Sr23Ni24VO72 (space group P1) by r2SCAN+U => density 5.29 g/cm³, energy above competing phases 52 meV/atom